First-principles data

formula, system, functional, remark, "Fermi level at the 0/-1 charge-state crossover, relative to the monolayer WS2 VBM [eV]"
extra oxygen atom in an interstitial position near the boundary between HfO2 (amorphous) and WS2 (monolayer), "distance to interface 2 = 3.7 Å, in a-HfO2, CN(Hf) = 2 at q = 0, CN(Hf) = 4 at q = -2", r2SCAN+rVV10, one site in one model; a metastable level in HSE06; the defect moves or rebonds away from this site; its depth differs with its charge; the same calculation in HSE06 missed its lab check, 0.94